First-principles data

HfSiO4 (space group I41/amd), Ti on Hf's site next to a vacancy of Si, charge -1, spin 1/2, about C2v symmetry, nucleus: Hf with 8 O at 2.10 to 2.26 Å, 4.78 Å from the atom with the most spin, mean of 2 alike by PBEsol on HSE06 geometries (remark: the isotropic part lacks core polarization) => Hf-177 isotropic HFCC -0.65 MHz, axial part (A∥ − A_iso)/2 of the ¹⁷⁷Hf hyperfine tensor -0.02 MHz
BN (space group F-43m), vanadium (V, which isn't a vacancy) on B's site, charge 0, spin 1, about Td symmetry, nucleus: B with 4 N at 1.55 to 1.57 Å, 4.44 Å from the atom with the most spin, mean of 12 alike by HSE06 hybrid DFT (remark: in a test radical the isotropic part was over 25% off the all-electron value) => smallest-magnitude principal value of the ¹¹B hyperfine tensor -0.12 MHz, boron-11 HFC principal value (second largest in magnitude) -0.17 MHz, ¹¹B principal hyperfine component Azz (largest in magnitude) 0.68 MHz, core-polarization contribution to the ¹¹B isotropic hyperfine coupling constant 0.00 MHz
non-crystalline Ga-Zn oxide of metal composition Ga:Zn = 1:1, Zn atom (neighbours O at 1.95, 1.96, 2.00 and 2.05 Å; nearest metal Zn at 3.04 Å), melt-quench model no. 5, without defects by LAK ΔSCF on r2SCAN geometries (remark: not checked against measurements; a learned potential made the glass) => Zn 2p core-level binding energy shift relative to the Zn average in the defect-free film -0.09 eV
AlN(0001), with OH on three in four of the top Al atoms and H2O on the rest, Br atom (no bond to the surface; accepting 3 H bonds from O) of reacted HBr (split into Br (with no bond to the surface) and H (on O)), coverage 1.00 per nm² by r2SCAN+rVV10 (remark: the slab has an unscreened polarization field; the surface is metastable, as it has a lower form; other products may be lower) => min. accepted H-bond length (H···A, donor O) 2.01 Å, vertical distance above the highest heavy atom of the adsorbate-free surface 2.2 Å